Calculated properties

## thermal ALD of Ir on Ir(111) from Ir(hfac)(CO)2, then Zn(C2H5)2, doses: 10 Pa for 2 s then 100 Pa for 10 s, with 5 s purges, hfac: hexafluoroacetylacetonate
a mean-field microkinetic model on r2SCAN+rVV10//rev-vdW-DF2 (worse than guessing on published processes) results
remark: this model missed its lab check; the model has no sink for the precursor's carbon, so any that stays limits growth; the cycles deposit an excess of the co-reactant's metal, with solid C favoured; the co-reactant alone keeps depositing its own metal
net Ir GPC at 100 °C: 0.00 atoms/nm²